revPBE predicts that In2AlP2As (space group Cm, monoclinic) has an energy of formation of -0.35 eV/atom.